orthorhombic Ag$_3$Sn(100) slab, 7.3 Å thick film | GGA-PBE | average nearest-neighbor distance 2.980 Å | film thickness measured between the outermost atomic centers 5.127 Å | separation of the closest pair of atoms 2.914 Å
TiAl2 [I41/amd], (001) surface, 18.2 Å film | EAM (force field) | surface energy γ 1.1 J m⁻²
MgS [P63mc], (10-10) surface, 10.5 Å film | GGA-PBE | surface energy γ 0.9 J m⁻²
SiO$_2$, (001)-cut slab, ca. 8 Å thick | GGA-PBE | electron affinity (EA) 4.4 eV
open-framework Si (Si24), neutral monovacancy (site 2 of 3), 60-atom cell, chemical potentials of the pure elements | SCC-DFTB (tight binding) | defect formation energy 4.6 eV
SiGe [P1], neutral Si vacancy (site 4 of 6), 24-atom cell | DFT-LDA | total magnetic moment per cell 0.020 μB | largest local magnetic moment (spin contribution) 0.007 μB
Li2MgPb [P63/mmc], (0001) surface, 4.3 Å film | RPBE | surface energy γ 0.3 J m⁻²
In2Ga2S2TeSe [P31m], neutral Te-on-In antisite (next to 1 In, 2 Se and 1 Te), 24-atom cell | PBE+D3(BJ) (remark: doubtful) | total magnetic moment per cell 0.035 μB | largest local magnetic moment (spin contribution) 0.006 μB
Ba$_4$Ti$_2$PtO$_{10}$ [Cmce, no. 64] | GGA-PBE | theoretical widest band gap in the vicinity of the Fermi level 2.037 eV | theoretical energy of the lowest unoccupied state relative to the highest occupied state 2.037 eV
Sr$_4$TeS$_3$ [Pm$\bar{3}$m, no. 221] | GGA-PBEsol | directionally averaged hole effective mass (harmonic mean) 0.408 mₑ | Hill-averaged shear modulus G$_H$ 30.00 GPa | VRH Young's modulus 74.11 GPa | largest normal-mode wavenumber at the simulation cell's Brillouin-zone center 194.4 cm^-1 | ΔE$_{mix}$ vs. Fm$\bar{3}$m SrTe and Fm$\bar{3}$m SrS 84.40 meV/atom | Poisson's ratio from the Hill-averaged bulk and shear moduli 0.235
Rb$_2$ClI [P4/mmm, no. 123] | revPBE+D3(BJ) (remark: doubtful) | directionally averaged hole effective mass (harmonic mean) 0.982 mₑ
YScAlN$_3$(11$\bar{2}$0) slab [P3m1, no. 156], 6.3 Å thick film | GGA-PBE | theoretical band gap E$_g$ 1.4 eV